First-principles data

When the reaction WOCl4* + Al* → WOCl3* + AlCl* on the W(110) surface is calculated with rev-vdW-DF2 (remark: the barrier may be too low, as DFT didn't follow the whole path), the W-Cl separation at the saddle point for the dissociating bond is 2.47 Å, the d(Cl–Al) at the transition state for the incipient bond is 2.97 Å, the TS imaginary mode frequency with a frozen slab (absolute value) is 63 cm⁻¹, the q_Bader(ads) at the TS is -1.40 e and the zero-point energy contribution to the forward activation barrier is -0.02 eV.